Computed values

According to r2SCAN with HSE06 band edges, Er3Si5/Cd2SeTe (001) (remark: this method failed a lab check: a barrier's change between two contacts on one III–V crystal; this method failed a lab check: a barrier's change between two nitrides or other such compounds on Si or Ge; 4f levels left out) has a Schottky barrier to the conduction band of -0.473 eV and a Schottky barrier to the valence band of 1.57 eV.

At the r2SCAN+rVV10 with HSE06 band edges level, the VS2/single-layer MoS2 contact (remark: this method failed a lab check: a barrier's change between two contacts, against spectra) shows a Schottky barrier to the conduction band of 1.32 eV and a Schottky barrier to the valence band of 0.759 eV.

According to r2SCAN+rVV10 with HSE06 band edges, a cubic LaNi2 (111) contact on hexagonal BeO (10-10) (remark: this method failed a lab check: a barrier's change between two metals on one substrate) has a Schottky barrier to the conduction band of 4.89 eV and a Schottky barrier to the valence band of 4.71 eV.

According to r2SCAN+rVV10 with HSE06 band edges, a tetragonal TiAl (110) contact on cubic ZnSe (100) (remark: this method failed a lab check: a barrier's change between two metals on one substrate) has a Schottky barrier to the conduction band of 0.972 eV and a Schottky barrier to the valence band of 1.37 eV.

At the r2SCAN+rVV10 with HSE06 band edges level, a fcc Pb (110) contact on zinc-blende AlSb (110) (remark: this method failed a lab check: a barrier's change between two metals on one substrate) shows a Schottky barrier to the conduction band of 1.19 eV and a Schottky barrier to the valence band of 0.361 eV.

At the r2SCAN+rVV10 with HSE06 band edges level, a cubic PdCu3 (111) contact on cubic C (111) (remark: this method failed a lab check: a barrier's change between two metals on one substrate) shows a Schottky barrier to the conduction band of 4.48 eV and a Schottky barrier to the valence band of 0.829 eV.

At the r2SCAN+rVV10 with HSE06 band edges level, a bcc Cs (110) contact on rhombohedral B6P (10-11) (remark: this method failed a lab check: a barrier's change between two metals on one substrate) shows a Schottky barrier to the conduction band of 1.60 eV and a Schottky barrier to the valence band of 1.60 eV.

According to r2SCAN+rVV10 with HSE06 band edges, P63/mmc Ti3Al(10-10) on P-3m1 MgI2(0001) (remark: this method failed a lab check: a barrier's change between two metals on one substrate) has a Schottky barrier to the conduction band of 0.407 eV and a Schottky barrier to the valence band of 3.73 eV.

According to r2SCAN+rVV10 with HSE06 band edges, the interface between Pt (001) and K-terminated KMgF3 (001) has a Schottky barrier to the conduction band of 6.14 eV.

At the r2SCAN+rVV10 with HSE06 band edges level, a tetragonal Ti5Te4 (110) contact on cubic KCl (100) (remark: this method failed a lab check: a barrier's change between two metals on one substrate) shows a Schottky barrier to the conduction band of 2.10 eV and a Schottky barrier to the valence band of 4.49 eV.

At the r2SCAN+rVV10 with HSE06 band edges level, an orthorhombic ZrPtGe (100) contact on orthorhombic CaTiO3 (010) (remark: this method failed a lab check: a barrier's change between two metals on one substrate) shows a Schottky barrier to the conduction band of 0.272 eV and a Schottky barrier to the valence band of 3.65 eV.

According to r2SCAN+rVV10 with HSE06 band edges, a cubic TaC (100) contact on rhombohedral GeTe (11-20) (remark: this method failed a lab check: a barrier's change between two metals on one substrate) has a Schottky barrier to the conduction band of 0.525 eV.

According to r2SCAN+rVV10 with HSE06 band edges, the Ta (100)/single-layer MoSe2 contact (remark: the sheet didn't stay whole; this method failed a lab check: a barrier's change between two contacts, against spectra) has a Schottky barrier to the conduction band of 0.877 eV and a Schottky barrier to the valence band of 0.928 eV.

At the r2SCAN+rVV10 with HSE06 band edges level, a fcc Au (111) contact on tetragonal SnO2 (110), coincidence cell 4 (remark: this method failed a lab check: a barrier's change between two metals on one substrate) shows a Schottky barrier to the conduction band of -0.0578 eV and a Schottky barrier to the valence band of 2.91 eV. Measurements on Au on SnO2 find a Schottky barrier for electrons of 0.98 eV (298 K, photoresponse).

According to r2SCAN+rVV10 with HSE06 band edges, the W (100)/single-layer PtTe2 contact (remark: the sheet didn't stay whole; this method failed a lab check: a barrier's change between two contacts, against spectra) has a Schottky barrier to the conduction band of 1.26 eV and a Schottky barrier to the valence band of -0.605 eV.

At the r2SCAN+rVV10 with HSE06 band edges level, the Pt (111)/single-layer WS2 contact (remark: this method failed a lab check: a barrier's change between two contacts, against spectra) shows a Schottky barrier to the conduction band of 1.06 eV and a Schottky barrier to the valence band of 1.00 eV.

According to r2SCAN+rVV10 with HSE06 band edges, monolayer α-In2Se3 (tetrahedral In down) on Mo(100) (remark: the sheet didn't stay whole; this method failed a lab check: a barrier's change between two contacts, against spectra) has a Schottky barrier to the conduction band of 0.429 eV and a Schottky barrier to the valence band of 1.11 eV.

At the r2SCAN+rVV10 with HSE06 band edges level, a rhombohedral MoB2 (10-14) contact on hexagonal ZnS (10-10) (remark: this method failed a lab check: a barrier's change between two metals on one substrate) shows a Schottky barrier to the conduction band of 1.51 eV and a Schottky barrier to the valence band of 1.93 eV.

According to r2SCAN+rVV10 with HSE06 band edges, a hexagonal Sc5Si3 (10-10) contact on monoclinic HgCdO2 (11-1) (remark: this method failed a lab check: a barrier's change between two metals on one substrate) has a Schottky barrier to the conduction band of -0.170 eV and a Schottky barrier to the valence band of 2.02 eV.

At the r2SCAN with HSE06 band edges level, Zn on GaP(001) (remark: this method failed a lab check: a barrier's change between two contacts on one III–V crystal; this method failed a lab check: a barrier's change between two nitrides or other such compounds on Si or Ge) shows a Schottky barrier to the conduction band of 1.32 eV and a Schottky barrier to the valence band of 0.919 eV.

At the r2SCAN+rVV10 with HSE06 band edges level, an orthorhombic YGe3 (010) contact on zinc-blende AlSb (100) (remark: this method failed a lab check: a barrier's change between two metals on one substrate) shows a Schottky barrier to the conduction band of 1.08 eV and a Schottky barrier to the valence band of 0.474 eV.

At the r2SCAN with HSE06 band edges level, W/CdS (0001) (remark: this method failed a lab check: a barrier's change between two contacts on one III–V crystal; this method failed a lab check: a barrier's change between two nitrides or other such compounds on Si or Ge) shows a Schottky barrier to the conduction band of -0.172 eV and a Schottky barrier to the valence band of 2.34 eV.

According to r2SCAN+rVV10 with HSE06 band edges, P6/mmm TaB2(0001) on R-3c InF3(0001) (remark: this method failed a lab check: a barrier's change between two metals on one substrate) has a Schottky barrier to the conduction band of 1.09 eV and a Schottky barrier to the valence band of 5.34 eV.

According to r2SCAN+rVV10 with HSE06 band edges, Fm-3m Co2FeAl(110) on Fm-3m NaCl(100), fit 3 (remark: this method failed a lab check: a barrier's change between two metals on one substrate) has a Schottky barrier to the conduction band of 2.81 eV and a Schottky barrier to the valence band of 3.87 eV.

At the r2SCAN+rVV10 with HSE06 band edges level, a fcc Co (110) contact on orthorhombic Pb3O4 (100) (remark: this method failed a lab check: a barrier's change between two metals on one substrate) shows a Schottky barrier to the conduction band of -0.0366 eV and a Schottky barrier to the valence band of 1.78 eV.

According to r2SCAN+rVV10 with HSE06 band edges, a hcp Os (0001) contact on α-Mg3Sb2 (10-11), coincidence cell 2 (remark: this method failed a lab check: a barrier's change between two metals on one substrate) has a Schottky barrier to the conduction band of -0.174 eV and a Schottky barrier to the valence band of 0.691 eV.

According to r2SCAN+rVV10 with HSE06 band edges, a fcc Ag (100) contact on cubic ZnGa2O4 (100) (remark: this method failed a lab check: a barrier's change between two metals on one substrate) has a Schottky barrier to the conduction band of 0.305 eV and a Schottky barrier to the valence band of 4.11 eV.

At the r2SCAN with HSE06 band edges level, Sc5Si3/Ge (110) shows a Schottky barrier to the conduction band of 0.434 eV and a Schottky barrier to the valence band of 0.219 eV.

At the r2SCAN+rVV10 with HSE06 band edges level, an orthorhombic Y3Ge4 (001) contact on tetragonal BaSrTi2O6 (100) [perovskite (110)] (remark: this method failed a lab check: a barrier's change between two metals on one substrate) shows a Schottky barrier to the conduction band of 0.0378 eV and a Schottky barrier to the valence band of 3.27 eV.

At the r2SCAN with HSE06 band edges level, LaGe/Si (111) shows a Schottky barrier to the conduction band of 0.245 eV and a Schottky barrier to the valence band of 0.874 eV.

According to r2SCAN+rVV10 with HSE06 band edges, a hexagonal TaSi2 (10-11) contact on rhombohedral GaF3 (01-12), coincidence cell 2 (remark: this method failed a lab check: a barrier's change between two metals on one substrate) has a Schottky barrier to the conduction band of 0.637 eV and a Schottky barrier to the valence band of 7.13 eV.

At the r2SCAN+rVV10 with HSE06 band edges level, P21/m Ta2Se3(10-1) on Fm-3m BaO(100) (remark: this method failed a lab check: a barrier's change between two metals on one substrate) shows a Schottky barrier to the conduction band of 2.50 eV and a Schottky barrier to the valence band of 0.731 eV.